Computed values

PET-OMAD-S (machine-learned potential) run on hexagonal MoB2 (#194) finished: formation energy = -0.49 eV/atom; vs measured: MoB2 (hexagonal, P6/mmm): formation enthalpy -96.2 kJ/mol (298 K)